Simulation summary

According to HISS, oxygen vacancy with 2 incorporated fluorine atoms near the interface of amorphous Al₂O₃ on amorphous InGaZn₄O₇ (d_int = 0.1 Å (in a-Al₂O₃, from interface #1)) (remark: one site in one model; shallow levels aren't counted) has a stable charge state q for any E_F in the a-InGaZn₄O₇ gap of 0.00 e.
At the r2SCAN level, Mg on Zn's site near the interface of amorphous HfO2 on amorphous InGaZn4O7 (2.3 Å into the amorphous InGaZn4O7 from interface 1) (remark: one site in one model; shallow levels aren't counted) shows a stable charge state q for any E_F in the a-InGaZn₄O₇ gap of 0.00 e.